| Crystal | Symmetry | Case | Method | Remark | Isotropic hyperfine parameter a for ²⁷Al [MHz] | ²⁷Al anisotropic hyperfine constant b (A∥ = a + 2b) [MHz] |
|---|---|---|---|---|---|---|
| alpha-Al2O3 | R-3c | Ge on Al's site next to a vacancy of Al, charge 0, spin 1, about C1 symmetry, nucleus: Al with 6 O at 1.84 to 1.99 Å, 1.87 Å from the atom with the most spin, mean of 2 alike | HSE | the ground state is unsure; the isotropic part lacks core polarization | -9.79 | 0.65 |